Simulation summary

BaSnO$_2$(010) surface (P2$_1$/c), film 16.4 angstroms in thickness by GGA-PBEsol → electron affinity (EA) 1.7 eV
α-cadmium sulfate(100) surface, film 6.5 angstroms in thickness by PBE+D3 → electron affinity (EA) 4.5 eV
Ga$_2$NP(100) surface (Pmn2$_1$), film 5.2 angstroms in thickness by PBE+D4 → electron affinity (EA) 4.0 eV
Sb$_4$SeTe$_5$(010) surface (C2/m), film 4.2 angstroms in thickness by r2SCAN meta-GGA → electron affinity (EA) 3.6 eV